DFT results

Formula & Symmetry & Case & Method & Remark & Result \\
\hline
TiIrGe & P-6m2 & Sb substituting for Ge, 1 in 12 & optB88-vdW & doubtful: it includes the strain energy of another functional's geometry & substitution energy 1.20 eV \\
Hf$_{2}$Ta$_{3}$NbC$_{6}$ & P$\bar{1}$, #2 & C$_{\mathrm{i}}^{0}$, 24-atom supercell, referenced to the pure elements & r²SCAN+SOC & - & defect formation energy 5.42 eV \\
anticotunnite Mg$_{2}$Si & - & (001) slab, slab thickness = 4.0 Å & r²SCAN & - & electron affinity 2.94 eV \\
NaC$_{4}$N$_{3}$ & P$\bar{1}$, #2 & P$_{\mathrm{N}}$ (site 1 of 3), site fraction 1/18 & r²SCAN & doubtful: the cell isn't fully relaxed & computed widest gap near the Fermi level 2.818 eV; computed gap between filled and empty levels 2.818 eV \\
Co$_{2}$AlSi & Fm$\bar{3}$m, #225 & (110) slab, slab thickness = 5.9 Å & GGA-PBEsol & - & net moment 0.00 μB per atom \\
TaNbMo$_{2}$ & P4/mmm, #123 & - & GGA-PBEsol & - & elastic constant C13 153.2 GPa; elastic constant C33 412.5 GPa; elastic constant C44 66.67 GPa; Poisson's ratio (Hill average) 0.337; longitudinal speed of sound in a polycrystal 5.484 km/s; transverse speed of sound in a polycrystal 2.720 km/s \\
Mo$_{4}$AgCuAl$_{10}$ & Pmmm, #47 & Al$_{\mathrm{Mo}}^{0}$ (site 1 of 3), 32-atom supercell, referenced to the pure elements & GGA-PBEsol & - & defect formation energy 1.67 eV \\
TiAl$_{3}$ & I4/mmm, #139 & Hg$_{\mathrm{Al}}$ (site 1 of 5), 8.33% Hg doping & r²SCAN+SOC & - & density of states within about 0.4 eV of the Fermi level 0.409 states/eV per atom \\
GeSi$_{7}$ & P$\bar{4}$m2, #115 & Bi$_{\mathrm{Ge}}$, site fraction 1/4 & r²SCAN & - & substitution energy 1.76 eV \\
BaSrRhO$_{3}$ & C2/m, #12 & - & HSE12s & - & density of states within about 0.4 eV of the Fermi level 0.229 states/eV per atom \\
Bi2Se3 & R-3c & neutral O interstitial, 30-atom cell, Se-rich & SevenNet-l3i5 (machine-learned potential) & - & defect formation energy -0.51 eV \\
TaCo & Cmcm, #63 & (110) slab, slab thickness = 12.7 Å & PET-OMAD-S (machine-learned potential) & - & surface energy 2.64 J/m² \\
TiTaCo$_{6}$ & Pmm2, #25 & - & optPBE-vdW & - & density of states within about 0.4 eV of the Fermi level 1.151 states/eV per atom; spin polarisation near the Fermi level -43.99 %; largest spin moment on one atom 1.172 μB \\
LaAl$_{4}$ & I4/mmm, #139 & B$_{\mathrm{i}}^{0}$, 25-atom supercell, La-rich conditions & r²SCAN+rVV10 & - & defect formation energy 1.87 eV \\
Nb$_{2}$WGe$_{6}$ & C222, #21 & - & r²SCAN+SOC & - & density of states within about 0.4 eV of the Fermi level 0.321 states/eV per atom \\
Ba$_{6}$IrPt$_{2}$ & R$\bar{3}$, #148 & La$_{\mathrm{Ba}}$, site fraction 1/24 & r²SCAN+SOC & doubtful: it includes the strain energy of another functional's geometry & substitution energy -0.56 eV \\